Computed values

- Fe3Pt (space group Pm-3n), (321) surface: r2SCAN electron work function 4.25 eV
- magnesium telluride (MgTe) (space group F-43m, no. 216), (2 1 1) surface: r2SCAN+rVV10 E_surf 0.63 J/m2